formula	functional	remark	highest Γ-point phonon frequency [cm^-1]
wurtzite-stannite Cu2MgS4Si	DFT (r2SCAN)	without LO-TO splitting	516